Computed values

1. La2Ir2Pt2P3 (space group I-4m2, no. 119): HISS calculated bandgap 0.00 eV